* tetragonal ScTaIr2Sb2 [I-42d]: r2SCAN meta-GGA volume per atom 20.3 Å³/atom